DFT results

* VNi2Pd [P4/mmm]: PBEsol+SOC DOS within ~0.4 eV of E$_{F}$ 1.100 states/eV per atom, maximum local spin moment 1.048 μ_B, magnitude of the largest atomic orbital magnetic moment 0.026 μ_B
* TlSe-type In$_{0.5}$Ga$_{0.5}$Se: MS2 DOS within ~0.4 eV of E$_{F}$ 0.117 states/eV per atom
* Sc$_{6}$CuAuIn$_{4}$ [I4/mmm]: r2SCAN+D3(BJ)-ATM DOS within ~0.4 eV of E$_{F}$ 0.735 states/eV per atom
* WV$_{3}$S$_{8}$ [P$\bar{6}$m2]: LDA DOS within ~0.4 eV of E$_{F}$ 0.585 states/eV per atom, spin polarization around the Fermi energy -0.83 %, maximum local spin moment 0.169 μ_B
* Ag$_{4}$InSn$_{3}$Sb$_{4}$ [Pm]: SG4 DOS within ~0.4 eV of E$_{F}$ 0.409 states/eV per atom
* Cr3Si-type V$_{3}$Ni: OFR2 DOS within ~0.4 eV of E$_{F}$ 1.295 states/eV per atom
* Zr$_{3}$CuAu$_{2}$Ga$_{3}$Sn$_{3}$ [P$\bar{1}$], -1% biaxial strain in the (010) plane: r2SCAN+SOC DOS within ~0.4 eV of E$_{F}$ 0.383 states/eV per atom
* ordered TiS$_{0.5}$Se$_{1.25}$Te$_{0.25}$ [P3m1]: rVV10 DOS within ~0.4 eV of E$_{F}$ 0.455 states/eV per atom, Voigt–Reuss–Hill shear modulus 22.08 GPa, isotropic Young's modulus in the Voigt–Reuss–Hill (VRH) scheme 55.29 GPa, C11 104.7 GPa, C12 27.07 GPa, C13 15.85 GPa
* ScGe [P2$_{1}$/m]: HSE06 DOS within ~0.4 eV of E$_{F}$ 0.399 states/eV per atom, maximum zone-centre vibrational frequency of the computational cell 274.5 cm^-1
* Nb$_{10}$GaGe [C2/m]: r2SCAN+SOC DOS within ~0.4 eV of E$_{F}$ 0.825 states/eV per atom
* SrIrFeGe$_{2}$ [I$\bar{4}$m2]: BEEF-vdW DOS within ~0.4 eV of E$_{F}$ 0.699 states/eV per atom, spin polarization around the Fermi energy -40.64 %, maximum local spin moment 1.161 μ_B
* Zr$_{6}$C [P$\bar{3}$1m]: HSE06 DOS within ~0.4 eV of E$_{F}$ 0.615 states/eV per atom